HISS run on an N vacancy with added Cl near the interface of SiO2 on the polar faces of GaN, 1.3 Å into the GaN from interface 1, the Ga face, (0001), of GaN against SiO2 (remark: one site in one model; the defect moves or rebonds away from this site; includes a wider rearrangement of the stack; its rebonding leaves an atom further out short of a bond; not checked against measurements) finished: Cl binding energy at fixed charge state q = +2 (free-atom reference, positive = bound) = 2.61 eV
r2SCAN run on an In dangling bond (backed by two As and one O) with added Cl near the interface of Al2O3 on In-terminated InAs(001), 0.5 Å into the InAs from interface 2, the lower cation-terminated (001) face of InAs against Al2O3 (remark: one site in one model; a nearby site is lower; a lower state of another sort isn't counted; the site was built around H, so may be tight; a lower structure may be missing; includes a wider rearrangement of the stack; not checked against measurements) finished: Cl binding energy Eb (free-atom reference, EF at the InAs VBM, positive = bound) = 1.96 eV, energy released on binding a free Cl atom with the Fermi level in the middle of the InAs band gap = 1.96 eV, Eb vs. free Cl atom (EF = Ec of InAs, > 0 if bound) = 1.96 eV
HSE06 run on regular Si-Si bond with added Cl near the interface of nitrided SiO₂ on Si(001), 1.2 Å from interface 1 on the Si side (remark: one site in one model; the defect moves or rebonds away from this site; not checked against measurements) finished: Cl binding energy at fixed charge state q = 0 (free-atom reference, positive = bound) = 1.24 eV